Simulation summary

[DFT (PBEsol)] marcasite FeTe2 [Pnnm]: density of states within about 0.2 eV of the Fermi energy = 0.126 states/eV per atom, Voigt–Reuss–Hill shear modulus = 81.74 GPa, polycrystalline Young's modulus (Hill) = 196.9 GPa, νH = 0.204, longitudinal acoustic velocity (polycrystalline average) = 5.102 km s⁻¹, S-wave velocity of the polycrystalline material = 3.110 km s⁻¹
[WC] Nb2NiTi [P4mm, no. 99]: density of states within about 0.2 eV of the Fermi energy = 0.963 states/eV per atom
[LDA+U] CoO6PbRu [P312, no. 149], pressurized to 6 GPa: density of states within about 0.2 eV of the Fermi energy = 0.602 states/eV per atom, spin polarisation in the vicinity of the Fermi level = 24.15 %, largest on-site spin moment = 0.633 μ_B
[DFT (LDA)] Ag3Cu [P63/mmc, no. 194], fixed Pt3Cu cell: density of states within about 0.2 eV of the Fermi energy = 0.311 states/eV per atom
[optB88-vdW] Cl2Lu2Pb [R-3m, no. 166]: density of states within about 0.2 eV of the Fermi energy = 0.231 states/eV per atom
[PBEsol+SOC] GeMn2 [P63/mmc, no. 194]: density of states within about 0.2 eV of the Fermi energy = 0.938 states/eV per atom, largest on-site spin moment = 2.203 μ_B, max. abs. orbital moment on a single atom = 0.044 μ_B
[DFT (PBEsol)] PbSi [Ibam, no. 72], fixed SiSn cell (remark: doubtful): density of states within about 0.2 eV of the Fermi energy = 0.537 states/eV per atom
[WC] FeMn2Pt [P4/mmm, no. 123]: density of states within about 0.2 eV of the Fermi energy = 1.433 states/eV per atom, mean Fermi speed = 2.977 10⁵ m/s, spin polarisation in the vicinity of the Fermi level = 0.60 %, largest on-site spin moment = 1.267 μ_B
[DFT (PBEsol)] AlPtSr2 [R3m, no. 160], -2% uniaxial strain parallel to [11-20]: density of states within about 0.2 eV of the Fermi energy = 0.816 states/eV per atom, mean Fermi speed = 4.063 10⁵ m/s, strain energy per atom = 0.829 meV/atom, applied uniaxial stress (σ > 0 for tension) = -0.355 GPa
[OFR2] Ti4ZrC4 [I4/m]: density of states within about 0.2 eV of the Fermi energy = 0.291 states/eV per atom
[DFT (r2SCAN)] FeNSc3 [Pm-3m, no. 221]: density of states within about 0.2 eV of the Fermi energy = 0.649 states/eV per atom, spin polarisation in the vicinity of the Fermi level = -10.50 %, largest on-site spin moment = 2.788 μ_B
[hybrid DFT (HSE06)] ordered HgSi0.25Ge0.75 [R3m, no. 160], fixed Sn4SiGe3 cell: density of states within about 0.2 eV of the Fermi energy = 0.287 states/eV per atom
[DFT (r2SCAN)] GePb2SSe5 [P3m1, no. 156], fixed Sn2GeSSe5 cell: density of states within about 0.2 eV of the Fermi energy = 0.260 states/eV per atom
[DFT (r2SCAN)] alpha-Sn, biaxial ε∥ = +2%, (111) plane: density of states within about 0.2 eV of the Fermi energy = 0.052 states/eV per atom, strain energy per atom = 7.716 meV/atom, mean in-plane stress σ∥ (positive = tensile) = 1.704 GPa
[r2SCAN+rVV10] Te2Zr [R-3m, no. 166], (0001) in-plane biaxial strain of +1%, no out-of-plane cell relaxation: density of states within about 0.2 eV of the Fermi energy = 0.185 states/eV per atom, mean Fermi speed = 3.890 10⁵ m/s, strain energy per atom = 1.800 meV/atom, mean in-plane stress σ∥ (positive = tensile) = 0.902 GPa
[vdW-DF-C09] AlCa3O [Pm-3m, no. 221]: density of states within about 0.2 eV of the Fermi energy = 0.727 states/eV per atom
[hybrid DFT (HSE06)] CNS2Y4 [P2/m, no. 10]: density of states within about 0.2 eV of the Fermi energy = 0.194 states/eV per atom
[HSE12s] Ag2Cu5Al [I4/mmm]: density of states within about 0.2 eV of the Fermi energy = 0.172 states/eV per atom
[hybrid DFT (HSE06)] AlBaPdSi2 [I-4m2, no. 119], fixed CaPdAlSi2 cell: density of states within about 0.2 eV of the Fermi energy = 0.204 states/eV per atom
[DFT (r2SCAN)] Ni3Zn [P4/mmm, no. 123]: density of states within about 0.2 eV of the Fermi energy = 0.896 states/eV per atom, mean Fermi speed = 3.056 10⁵ m/s, spin polarisation in the vicinity of the Fermi level = -63.51 %, largest on-site spin moment = 0.848 μ_B
[DFT (PBEsol)] ordered In0.5Al0.5As0.5P0.5 [Pmmn, no. 59] (remark: doubtful: the cells may differ in a second way, such as a distortion that only some of them made, so their differences needn't come from the stated change): density of states within about 0.2 eV of the Fermi energy = 0.485 states/eV per atom
[PBEsol+SOC] Gd2In [P63/mmc]: density of states within about 0.2 eV of the Fermi energy = 1.253 states/eV per atom, largest on-site spin moment = 6.967 μ_B, max. abs. orbital moment on a single atom = 0.054 μ_B
[DFT (PBEsol)] HfNbSi2Y2 [P-4m2, no. 115], fixed Y2TaNbSi2 cell: density of states within about 0.2 eV of the Fermi energy = 1.030 states/eV per atom, Drude ħω_p (rms average over x, y and z) = 2.919 eV, basal-plane Drude plasma energy ħω_p = 3.101 eV, Drude plasma frequency for light polarized along c = 2.515 eV, ρ0λ averaged over transport directions = 17.14 10⁻¹⁶ Ω m², ab-plane ρ × λ = 14.63 10⁻¹⁶ Ω m²
[DFT (PBEsol)] CuLaMgZn [F-43m, no. 216]: density of states within about 0.2 eV of the Fermi energy = 0.488 states/eV per atom, mean Fermi speed = 4.402 10⁵ m/s, Voigt–Reuss–Hill shear modulus = 25.92 GPa, polycrystalline Young's modulus (Hill) = 68.41 GPa, c11 = 98.54 GPa, c12 = 45.74 GPa
[DFT (r2SCAN)] Mn2GaBi3 [P-4m2]: density of states within about 0.2 eV of the Fermi energy = 0.522 states/eV per atom, spin polarisation in the vicinity of the Fermi level = -32.97 %, largest on-site spin moment = 4.168 μ_B
[DFT (LDA)] CSi3 [C2/m, no. 12]: density of states within about 0.2 eV of the Fermi energy = 0.249 states/eV per atom
[DFT (LDA)] NiAs-type NbS [P63/mmc, no. 194], +1% uniaxial strain parallel to [1-100]: density of states within about 0.2 eV of the Fermi energy = 0.630 states/eV per atom, mean Fermi speed = 5.286 10⁵ m/s, strain energy per atom = 0.871 meV/atom, applied uniaxial stress (σ > 0 for tension) = 1.892 GPa
[LDA+SOC] Al2Co3Si [P4/mmm, no. 123]: density of states within about 0.2 eV of the Fermi energy = 0.661 states/eV per atom, largest on-site spin moment = 0.370 μ_B, max. abs. orbital moment on a single atom = 0.011 μ_B
[HISS] AsBiLu2 [R-3m, no. 166], biaxial ε∥ = +2.4%, (0001) plane: density of states within about 0.2 eV of the Fermi energy = 0.082 states/eV per atom, strain energy per atom = 11.72 meV/atom, mean in-plane stress σ∥ (positive = tensile) = 3.001 GPa
[DFT (PBEsol)] C2LuTa [R-3m, no. 166]: density of states within about 0.2 eV of the Fermi energy = 0.161 states/eV per atom, mean Fermi speed = 5.417 10⁵ m/s, Voigt–Reuss–Hill shear modulus = 178.9 GPa, polycrystalline Young's modulus (Hill) = 428.2 GPa, c11 = 477.1 GPa, c12 = 110.8 GPa
[DFT (r2SCAN)] Cu3Ni [Pmmm, no. 47]: density of states within about 0.2 eV of the Fermi energy = 0.497 states/eV per atom, mean Fermi speed = 4.982 10⁵ m/s
[MS2] CHfSiSn [R3m, no. 160], fixed GeSiCSn cell: density of states within about 0.2 eV of the Fermi energy = 0.987 states/eV per atom, mean Fermi speed = 2.099 10⁵ m/s